Within DFT-PBEsol, InAlTe3 (Cc) (remark: doubtful) is found to have a direction-averaged optical dielectric constant of 10.31 and a directionally averaged long-wavelength refractive index of 3.210. Within DFT-r2SCAN, ordered Cs0.25K0.25Rb0.5MgSb (I4mm) is found to have a unit-cell edge length a of 6.908 Å, a c of 17.30 Å, a ρ_calc of 3.729 g/cm³ and an average distance from each atom to its closest neighbor of 3.190 Å.